Simulation summary

- C26H36NiO4P2 (P-1): r2SCAN+rVV10 average volume per atom 9 Å³ per atom
- B2 LaZn: DFT (r2SCAN) L* 83, CIELAB a* -5, CIE 1976 b* coordinate -2, metric chroma C*_ab 5
- PbNdInCl6 (P-31c): r2SCAN+rVV10 n-type DOS effective mass 7.0 m₀, electron effective density of states (Nc) at 300 K 4.7e+20 cm^-3, E_CB2 − E_CB1 0.00 eV, m_h 2.1 m₀, DOS effective mass m*_DOS (holes) 2.7 m₀, VB effective density of states at 300 K 1.1e+20 cm^-3
- PaCoAl (P-62m): DFT (r2SCAN) shortest Co–Al distance 2.52 angstrom, shortest Pa–Co distance 2.82 angstrom
- ScRuIrSn (F-43m): DFT (r2SCAN) E_form -0.7 eV atom⁻¹
- Lu3Ni2Ge3 (Cmcm): DFT (r2SCAN) ħω_p 2.76 eV, Fermi-surface rms average of v_F 4.19 ×10⁵ m/s, electrical resistivity times electron MFP 29.2 ×10⁻¹⁶ Ω m², smallest principal plasma frequency 2.20 eV, plasma frequency along the direction where it is highest 3.35 eV, ρ_0λ along the best axis 21.1 ×10⁻¹⁶ Ω m²
- SrGa (Cmcm): DFT (r2SCAN) zz component of the Sr electric-field-gradient tensor in its principal axis system 0.28 ×10²¹ V/m², asymmetry parameter of the electric field gradient at Sr 0.99, abs(C_Q) for Sr 2.05 MHz, highest pure quadrupole resonance frequency of strontium 0.313 MHz, zz component of the Ga electric-field-gradient tensor in its principal axis system -3.36 ×10²¹ V/m², asymmetry parameter of the electric field gradient at Ga 0.05
- Tm2Co3Ga9 (Cmcm): DFT (r2SCAN) g(E_F) 0.34 per eV per atom
- ZrB12 (Fm-3m): DFT (r2SCAN) reflectivity for light of wavelength 450 nm 32 %, reflectivity for light of wavelength 550 nm 23 %, reflectivity for light of wavelength 633 nm 27 %, reflectivity for light of wavelength 650 nm 37 %
- Pd5Zn (R32): DFT (r2SCAN) average interband dielectric loss factor ε″ over the 800–2500 nm band 43
- SrSiAs2 (C2/c): r2SCAN+rVV10 valence-band hole effective mass at an angle of 2° to the reciprocal axis a* 1.3 m₀, effective mass of holes in the b direction 1.7 m₀, m_h* (2° from c) 3.9 m₀
- CaFePoO6 (P-31c): r2SCAN+U shortest Fe–O distance 1.95 angstrom, shortest Po–O distance 2.05 angstrom, shortest Ca–O distance 2.40 angstrom